Calculated properties

When VN (vanadium(III) nitride) (space group #225) (in tension along [110], other stresses relaxed) is calculated with DFT (r2SCAN) (remark: in r2SCAN the structure is unstable, or nearly so, even before it's strained), the V-N bond length (most elongated bond of this type) under a tensile strain of 42.5% is 2.471 Å, the V-N bond length (most elongated bond of this type) under a tensile strain of 45% is 2.502 Å and the V-N bond length (most elongated bond of this type) under a tensile strain of 47.5% is 2.534 Å.